DFT results

1. Ta2WSi3 (space group Cmcm): PET-OMat-S (machine-learned potential) ΔHf 0.1 eV per atom
2. Ga1 Sb1 Se3 (space group Pnma, No. 62): PET-OMat-S+D3(BJ) (machine-learned potential) ΔHf -0.4 eV per atom
3. Li2BiNbSe6 (space group P4/m): PBEsol ΔHf -0.4 eV per atom
4. B1 Br4 In1 S1 (space group F-43m, No. 216): PET-MAD-S 1.6 (machine-learned potential) ΔHf -0.1 eV per atom
5. As2 Ga1 In4 Sb3 (space group Cm, No. 8): PBEsol ΔHf -0.1 eV per atom
6. ordered GaP0.5As0.5 (space group F-43m, No. 216): PET-OMAD-S (machine-learned potential) ΔHf -0.3 eV per atom
7. Al3 B1 Ga2 N6 (space group P3m1, No. 156): RPBE (remark: doubtful: it includes the strain energy of another functional's geometry) ΔHf -0.9 eV per atom
8. Fe3 Na3 O8 Pt1 (space group R-3m, No. 166): PBE (remark: not the ground state; doubtful: it includes the strain energy of another functional's geometry) ΔHf -1.2 eV per atom